Computed values

BaAg2SbAs (space group P4/mmm) (2 + 2 superlattice) was studied in DFT-PBEsol, where its formation energy from the elements equals -0.50 eV atom⁻¹.
Within PET-OMat-S (machine-learned potential), Mn2FeGe3 (space group No. 65) is found to have a formation energy from the elements of -0.18 eV atom⁻¹.
Within RPA@PBEsol, VAu2 (space group No. 71) (remark: doubtful: it includes the strain energy of another functional's geometry) is found to have a formation energy from the elements of -0.07 eV atom⁻¹.
Pt2AuIn (space group I4/mmm) was studied in DFT (r2SCAN), where its formation energy from the elements equals -0.34 eV atom⁻¹.
BaSr2CaIr4 (space group No. 6) (1 + 1 superlattice) was studied in DFT-PBEsol, where its formation energy from the elements equals -0.17 eV atom⁻¹.
Ti6SnGeN2 (space group C2/m) (2 + 2 superlattice) was studied in DFT (r2SCAN), where its formation energy from the elements equals -1.16 eV atom⁻¹.
Pd6AlIn (space group No. 225) (1 + 1 superlattice) was studied in PET-OMat-S (machine-learned potential), where its formation energy from the elements equals -0.51 eV atom⁻¹.
Within DFT-PBEsol, SrCaGe2N2 (space group No. 11) (2 + 2 superlattice) is found to have a formation energy from the elements of -0.70 eV atom⁻¹.
Within DFT-PBEsol, Mn2AlGa (space group No. 123) is found to have a formation energy from the elements of -0.21 eV atom⁻¹.
Within r2SCAN-L, A15 V3Sn (remark: doubtful: it includes the strain energy of another functional's geometry) is found to have a formation energy from the elements of -0.06 eV atom⁻¹. In experiments on it, the formation enthalpy is -0.173 eV/atom (cubic, 298 K).
Within DFT-PBEsol, Hf4InGa (space group No. 12) is found to have a formation energy from the elements of -0.25 eV atom⁻¹.
Within r2SCAN+rVV10, NbTaGa (space group No. 194) (remark: doubtful: it includes the strain energy of another functional's geometry) is found to have a formation energy from the elements of -0.23 eV atom⁻¹.
Ag2AlGaS4 (space group No. 17) (2 + 2 superlattice) was studied in DFT-PBEsol, where its formation energy from the elements equals -0.64 eV atom⁻¹.
Within DFT-PBEsol, MoWIrCo (space group No. 123) (1 + 1 superlattice) is found to have a formation energy from the elements of -0.14 eV atom⁻¹.
Hf2Zr2FeCoNi2 (space group No. 38) (2 + 2 superlattice) was studied in r2SCAN+rVV10, where its formation energy from the elements equals -0.26 eV atom⁻¹.
Ge3SSeTe (space group Imm2) was studied in DFT (r2SCAN), where its formation energy from the elements equals -0.09 eV atom⁻¹.
An isolated sheet of ErHCl was studied in r2SCAN+D3(BJ), where its formation energy from the elements equals -1.79 eV atom⁻¹.
Within SevenNet-l3i5 (machine-learned potential), BaLi2Ga (space group No. 166) is found to have a formation energy from the elements of -0.19 eV atom⁻¹.
CdHgZn4Se2Te4 (space group No. 21) (2 + 2 superlattice) was studied in DFT-PBEsol, where its formation energy from the elements equals -0.29 eV atom⁻¹.
Cd4S2SeTe (space group No. 82) was studied in hybrid DFT (HSE06), where its formation energy from the elements equals -0.69 eV atom⁻¹.
Within MACE-MPA-0 (machine-learned potential), KGdSeS (space group No. 10) is found to have a formation energy from the elements of -1.83 eV atom⁻¹.
Within DFT-PBEsol, Ir2NiPtCu6 (space group No. 6) is found to have a formation energy from the elements of 0.02 eV atom⁻¹.
Within hybrid DFT (HSE06), MgZrCo2Ni2 (space group P-4m2) (2 + 2 superlattice) (remark: doubtful: it includes the strain energy of another functional's geometry) is found to have a formation energy from the elements of -0.24 eV atom⁻¹.
Within DFT (r2SCAN), BaZnBiH (space group No. 156) is found to have a formation energy from the elements of -0.71 eV atom⁻¹.